DFT results

Formula, Space group, Theory, Calculated Kane energy of the transition across the least direct gap [eV]
K3Nb3O12B2, "P31m, No. 157", DFT (r2SCAN), 0.08